Computed values

titanium monoxide (TiO) (space group P6̄2m)
functional: PBEsol+DMFT
calculated band gap: 0.00 eV

α-sodium carbonate
functional: HSE06
calculated band gap: 4.99 eV

NiGe₂P₃ (space group Cm)
functional: r²SCAN
calculated band gap: 0.00 eV

RuGa₂ (space group Fddd)
functional: HSE06
calculated band gap: 0.58 eV
experiment: optical gap 0.85 eV (298 K)

cubic potassium cadmium fluoride (space group Pm3̄m)
functional: GW (G₀W₀@r²SCAN)
calculated band gap: 6.43 eV

NbMo₃Se₆Te₂ (space group P3m1), at 6 GPa
functional: HSE06+D3(BJ)
calculated band gap: 0.00 eV

OsPd₈ (space group I4/mmm)
functional: PBEsol+SOC
calculated band gap: 0.00 eV

AgAlSeSO₈ (space group C2/m), C2/m ordered phase, 0% dissimilar pairs
functional: r²SCAN
remark: doubtful: it relaxed to a cell whose proportions differ from the given one's by over 8%
calculated band gap: 2.82 eV

Ag4Au5Zn (space group P2/m), -0.5% uniaxial strain along [100]
functional: r²SCAN
calculated band gap: 0.00 eV

Au₄TeSeS₆ (space group P1)
functional: GGA-PBEsol
remark: doubtful: two programs disagree under PBEsol
calculated band gap: 0.63 eV

Na₂MnSiSe₄ (space group P4̄)
functional: HSE06
calculated band gap: 2.90 eV

CsRb₂AsO₄ (space group I4̄2m), lattice fixed to that of CsK₂AsO₄
functional: HSE06
calculated band gap: 5.33 eV

Zr₂TiCo₂Si₃ (space group Cmc2₁), +1% (001) biaxial strain
functional: WC
calculated band gap: 0.00 eV

Sn₂Pt₃S₄Se₆ (space group P3m1)
functional: rev-vdW-DF2
calculated band gap: 0.00 eV

InGaBi2 (space group I-42d), +3.6% biaxial strain in the (001) plane, other dimensions held
functional: GGA-PBEsol
calculated band gap: 0.00 eV

In6P3NSb2 (space group P3m1)
functional: MS2
calculated band gap: 0.00 eV

MnRh₂Cd₄ (space group P4/mmm)
functional: LDA
calculated band gap: 0.00 eV

ZnAl₂GeO₆ (space group P3̄m1)
functional: PBEsol+D3
calculated band gap: 0.00 eV

Hf₂Ti₃Fe (space group R3̄m)
functional: GGA-PBEsol
calculated band gap: 0.00 eV

BaSc2FeO6 (space group R-3)
functional: LDA
calculated band gap: 0.00 eV

KYHfTiO₆ (space group F4̄3m)
functional: LDA
calculated band gap: 2.20 eV

Co₃PdNi₄ (space group C2/m), +2% (100) biaxial strain
functional: GGA-PBEsol
calculated band gap: 0.00 eV

double perovskite LiLa₂NbO₆, uniaxially strained by +1% along [001], zero transverse strain
functional: GGA-PBEsol
calculated band gap: 3.49 eV

AgCdAlTe₃ (space group Cm), +1.6% (001) biaxial strain, out-of-plane dimension fixed
functional: HSE06
calculated band gap: 1.20 eV